DFT results

Task: estimate the ωB97M-V/SMD//B3LYP-D4 result for the third transition state in the aqueous cleavage of the Si-Ge bond of Si(GeH3)(OH)2-GeH3 (a cluster model of SiGe) by HF2⁻ (4 further explicit waters, etchant at 1 mol/L, associative path; at this point: 2 H transfers).
Answer: IAO atomic charge at the Si centre 1.58 e and leaving Ge atom charge (IAO) -0.10 e

Task: estimate the ωB97M-V/SMD//B3LYP-D4 result for the second intermediate in the aqueous cleavage of the Si-Si bond of SiH2(OH)-SiH3 (a cluster model of silicon) by water (helped by NH3) (3 further explicit waters, etchant at 1 mol/L, associative path; at this point: with the bond broken and a new group on the center).
Answer: IAO atomic charge at the Si centre 1.35 e and leaving Si atom charge (IAO) -0.25 e

Q: What does ωB97M-V/SMD//B3LYP-D4 give for TS3 of NH₂O⁻ attack on the Si-Si bond of the silicon cluster model Si(SiH₃)₃-SiH₃ in aqueous solution (3 further explicit waters, etchant at 1 mol/L, associative path; at this point: H transfer)?
A: The IAO atomic charge at the Si centre is 0.48 e and the leaving Si atom charge (IAO) is 0.05 e.

Task: estimate the ωB97M-V/SMD//B3LYP-D4 result for the second intermediate in the aqueous cleavage of the Si-Si bond of SiH(OSiH3)2-SiH3 (a cluster model of silicon's native oxide) by water (helped by NH3) (3 further explicit waters, etchant at 1 mol/L, associative path; at this point: with the bond broken and a new group on the center).
Answer: IAO atomic charge at the Si centre 1.68 e and leaving Si atom charge (IAO) -0.22 e

Task: estimate the ωB97M-V/SMD//B3LYP-D4 result for the third intermediate in the aqueous cleavage of the Si-Si bond of Si(OSiH3)2(SiH3)-SiH3 (a cluster model of silicon under its native oxide) by F⁻ (3 further explicit waters, etchant at 1 mol/L, associative path; at this point: with the bond broken and a new group on the center).
Answer: IAO atomic charge at the Si centre 1.52 e, leaving Si atom charge (IAO) -0.27 e and Si-F Wiberg bond order (new bond) 0.47

Task: estimate the ωB97M-V/SMD//B3LYP-D4 result for the second intermediate of the Si(GeH₃)(OH)₂–GeH₃ cluster (modelling SiGe) during hydrolytic cleavage of its Si–Ge bond in water (4 further explicit waters, in pure water, associative path; at this point: with the bond broken and a new group on the center).
Answer: IAO atomic charge at the Si centre 1.57 e and leaving Ge atom charge (IAO) -0.36 e